First-principles data

[GGA-PBEsol] SnSiGe2O8 in P2: VRH shear modulus G = 121.1 GPa, E_VRH = 310.3 GPa, maximum zone-centre vibrational frequency of the computational cell = 802.4 cm-1, mixing enthalpy with respect to P2 SnGe₃O₈ and P2 SnSi₃O₈ = -7.018 meV/atom, νH = 0.281, longitudinal wave speed cL in a polycrystal = 8.063 km s⁻¹
[SevenNet-0 (machine-learned potential)] ordered Ba₂Hf₀.₅Zr₀.₅SnO₆ in I4/mmm: VRH shear modulus G = 87.67 GPa, E_VRH = 219.3 GPa, maximum zone-centre vibrational frequency of the computational cell = 768.8 cm-1
[GGA-PBE] In5P3As2 in I-4m2: VRH shear modulus G = 28.41 GPa, E_VRH = 72.71 GPa, second-order elastic constant C11 = 99.07 GPa, second-order elastic constant C12 = 23.89 GPa, second-order elastic constant C13 = 42.36 GPa, second-order elastic constant C33 = 79.31 GPa
[GGA-PBE] ordered ScTa₀.₅Nb₀.₅O₄ in P2: VRH shear modulus G = 67.84 GPa, E_VRH = 179.8 GPa, νH = 0.325, longitudinal wave speed cL in a polycrystal = 6.771 km s⁻¹, polycrystalline shear wave velocity = 3.445 km s⁻¹, elastic Debye temperature θD = 503.4 K
[PET-OMat-S (machine-learned potential)] Cu4MnCdSn2S8 in Amm2: VRH shear modulus G = 24.06 GPa, E_VRH = 64.18 GPa, maximum zone-centre vibrational frequency of the computational cell = 337.6 cm-1, mixing enthalpy with respect to I4̄2m Cu₂MnSnS₄ and I4̄2m Cu₂CdSnS₄ = 1.964 meV/atom, νH = 0.334, longitudinal wave speed cL in a polycrystal = 4.633 km s⁻¹
[EAM (force field)] FePtNi₂ in Cmmm: VRH shear modulus G = 56.95 GPa, E_VRH = 155.7 GPa
[MACE-MPA-0 (machine-learned potential)] Li₂ZrMoO₆ in R3̄: VRH shear modulus G = 76.13 GPa, E_VRH = 190.3 GPa, second-order elastic constant C11 = 235.6 GPa, second-order elastic constant C12 = 64.14 GPa, second-order elastic constant C13 = 85.61 GPa, second-order elastic constant C33 = 200.5 GPa
[MACE-MPA-0 (machine-learned potential)] MgZn3Si4O12 in C2: VRH shear modulus G = 51.42 GPa, E_VRH = 126.9 GPa, maximum zone-centre vibrational frequency of the computational cell = 1033 cm-1, νH = 0.234, longitudinal wave speed cL in a polycrystal = 6.285 km s⁻¹, polycrystalline shear wave velocity = 3.704 km s⁻¹
[SevenNet-0 (machine-learned potential)] Ba₂HfRuO₆ in P4/mmm (remark: not the ground state): VRH shear modulus G = 77.18 GPa, E_VRH = 198.3 GPa, second-order elastic constant C11 = 258.9 GPa, second-order elastic constant C12 = 97.27 GPa, second-order elastic constant C13 = 100.4 GPa, second-order elastic constant C33 = 266.8 GPa
[GGA-PBEsol] Ba4CdSnAs4 in Cm (remark: doubtful): VRH shear modulus G = 15.97 GPa, E_VRH = 41.39 GPa, νH = 0.296, longitudinal wave speed cL in a polycrystal = 3.138 km s⁻¹, polycrystalline shear wave velocity = 1.690 km s⁻¹, elastic Debye temperature θD = 176.8 K
[MACE-MPA-0 (machine-learned potential)] Ag in Fm-3m: VRH shear modulus G = 26.23 GPa, E_VRH = 71.14 GPa, second-order elastic constant C11 = 100.3 GPa, second-order elastic constant C12 = 73.51 GPa, second-order elastic constant C44 = 40.98 GPa, νH = 0.356; vs experiment: shear modulus 29 GPa (fcc), Young's modulus 82.7 GPa (isotropic), C11 124 GPa (fcc, 298 K), C12 93 GPa (cubic, single crystal, 298 K, adiabatic), C44 46 GPa (single crystal, 300 K), Poisson's ratio 0.367 (293 K, isotropic aggregate)
[PET-OMat-S+D3(BJ) (machine-learned potential)] ordered In₀.₅Al₀.₅As₀.₅Sb₀.₅ in Pm: VRH shear modulus G = 25.65 GPa, E_VRH = 66.30 GPa, νH = 0.292, Vickers hardness HV from an empirical formula = 3.873 GPa, longitudinal wave speed cL in a polycrystal = 4.220 km s⁻¹, polycrystalline shear wave velocity = 2.286 km s⁻¹
[SevenNet-l3i5 (machine-learned potential)] Ga₅BiAl₂O₁₂ in R3: VRH shear modulus G = 70.33 GPa, E_VRH = 185.0 GPa, second-order elastic constant C11 = 306.8 GPa, second-order elastic constant C12 = 149.7 GPa, second-order elastic constant C13 = 93.17 GPa, second-order elastic constant C33 = 242.0 GPa
[PET-OMat-S (machine-learned potential)] FeRuZnGe in I4/mmm: VRH shear modulus G = 42.93 GPa, E_VRH = 116.5 GPa, maximum zone-centre vibrational frequency of the computational cell = 252.0 cm-1
[LDA] rock-salt indium nitride: VRH shear modulus G = 108.5 GPa, E_VRH = 271.8 GPa, second-order elastic constant C11 = 301.7 GPa, second-order elastic constant C12 = 123.7 GPa, second-order elastic constant C44 = 123.9 GPa, νH = 0.253
[PET-OMat-S (machine-learned potential)] HfSnS4 in Imma: VRH shear modulus G = 24.40 GPa, E_VRH = 60.14 GPa
[SevenNet-0 (machine-learned potential)] ordered In₀.₅GaAl₀.₅O₃ in R3: VRH shear modulus G = 75.95 GPa, E_VRH = 200.4 GPa, second-order elastic constant C11 = 324.5 GPa, second-order elastic constant C12 = 156.6 GPa, second-order elastic constant C13 = 110.1 GPa, second-order elastic constant C33 = 275.3 GPa
[SevenNet-0 (machine-learned potential)] Na2ZnSnO4 in C2/m: VRH shear modulus G = 50.13 GPa, E_VRH = 129.4 GPa, νH = 0.290, longitudinal wave speed cL in a polycrystal = 5.761 km s⁻¹, polycrystalline shear wave velocity = 3.131 km s⁻¹, elastic Debye temperature θD = 455.1 K
[SevenNet-l3i5 (machine-learned potential)] MgZn₂Al₂Si₃N₈ in Pm: VRH shear modulus G = 97.84 GPa, E_VRH = 248.5 GPa, maximum zone-centre vibrational frequency of the computational cell = 960.1 cm-1, mixing enthalpy with respect to Pm Zn₃Al₂Si₃N₈ and Pm Mg₃Al₂Si₃N₈ = 1.870 meV/atom
[SevenNet-l3i5 (machine-learned potential)] Ti2SiGeO8 in Immm: VRH shear modulus G = 119.2 GPa, E_VRH = 303.2 GPa, maximum zone-centre vibrational frequency of the computational cell = 782.1 cm-1, mixing enthalpy with respect to Cmmm TiGeO₄ and Cmmm TiSiO₄ = 0.426 meV/atom, νH = 0.271, longitudinal wave speed cL in a polycrystal = 9.098 km s⁻¹
[GFN1-xTB (tight binding)] ordered Sn₀.₅Ge₀.₅ in F4̄3m: VRH shear modulus G = 22.64 GPa, E_VRH = 60.86 GPa, second-order elastic constant C11 = 86.52 GPa, second-order elastic constant C12 = 54.39 GPa, second-order elastic constant C44 = 28.49 GPa, νH = 0.344
[PET-OMat-S (machine-learned potential)] ordered RuTe₁.₂₅Se₀.₇₅ in R3: VRH shear modulus G = 74.25 GPa, E_VRH = 184.9 GPa, maximum zone-centre vibrational frequency of the computational cell = 248.3 cm-1, mixing enthalpy with respect to Pa3̄ RuTe₂ and Pa3̄ RuSe₂ = 21.23 meV/atom, νH = 0.245, longitudinal wave speed cL in a polycrystal = 5.081 km s⁻¹
[GGA-PBE] zinc-blende cadmium sulfide: VRH shear modulus G = 18.38 GPa, E_VRH = 50.25 GPa, second-order elastic constant C11 = 75.66 GPa, second-order elastic constant C12 = 56.41 GPa, second-order elastic constant C44 = 28.31 GPa, νH = 0.367; vs experiment: CdS (P63mc): shear modulus 15 GPa, Young's modulus 41 GPa (polycrystal, 298 K), Poisson's ratio 0.38
[PBE+D3(BJ)] ordered In₀.₇₅Ga₀.₂₅S in P3m1: VRH shear modulus G = 17.23 GPa, E_VRH = 43.55 GPa, second-order elastic constant C11 = 79.39 GPa, second-order elastic constant C12 = 25.12 GPa
[PET-OMAD-S (machine-learned potential)] ZrSiC2 in P63mc: VRH shear modulus G = 53.48 GPa, E_VRH = 144.2 GPa, second-order elastic constant C11 = 266.2 GPa, second-order elastic constant C12 = 82.21 GPa, second-order elastic constant C13 = 117.0 GPa, second-order elastic constant C33 = 255.5 GPa
[PET-MAD-S 1.6 (machine-learned potential)] ordered Ga₀.₂₅Al₀.₇₅P₀.₂₅Sb₀.₂₅As₀.₅ in Amm2: VRH shear modulus G = 37.17 GPa, E_VRH = 93.68 GPa, maximum zone-centre vibrational frequency of the computational cell = 383.9 cm-1, mixing enthalpy with respect to Amm2 GaAl₃PSb₃ and Amm2 GaAl₃PAs₃ = 15.82 meV/atom
[PET-MAD-S 1.6+D3(BJ) (machine-learned potential)] ScSb3Se2Te4 in Pm: VRH shear modulus G = 17.55 GPa, E_VRH = 43.23 GPa, νH = 0.232
[PET-OMat-S (machine-learned potential)] CoNiCu in P3m1: VRH shear modulus G = 75.60 GPa, E_VRH = 198.6 GPa, second-order elastic constant C11 = 311.7 GPa, second-order elastic constant C12 = 129.0 GPa, second-order elastic constant C13 = 98.84 GPa, second-order elastic constant C33 = 319.4 GPa
[MACE-MPA-0 (machine-learned potential)] HfZrCSi in Pmc2₁: VRH shear modulus G = 81.85 GPa, E_VRH = 209.0 GPa, maximum zone-centre vibrational frequency of the computational cell = 373.1 cm-1, νH = 0.277, longitudinal wave speed cL in a polycrystal = 5.460 km s⁻¹, polycrystalline shear wave velocity = 3.032 km s⁻¹
[PET-MAD-S 1.6 (machine-learned potential)] NbMo₂Al in Ama2: VRH shear modulus G = 109.3 GPa, E_VRH = 271.9 GPa, νH = 0.243
[GFN1-xTB (tight binding)] SnSi2Ge3 in Cmc21: VRH shear modulus G = 32.82 GPa, E_VRH = 86.01 GPa, maximum zone-centre vibrational frequency of the computational cell = 351.5 cm-1, mixing enthalpy with respect to P63mc SiGe and P63mc SnGe = -45.70 meV/atom
[PET-OMat-S+D3(BJ) (machine-learned potential)] ordered AsSbSe₀.₅STe₁.₅ in P1̄: VRH shear modulus G = 18.15 GPa, E_VRH = 45.80 GPa, maximum zone-centre vibrational frequency of the computational cell = 250.6 cm-1, mixing enthalpy with respect to C2/m As₂Sb₂S₃Te₃ and C2/m As₂Sb₂Se₃Te₃ = 1.730 meV/atom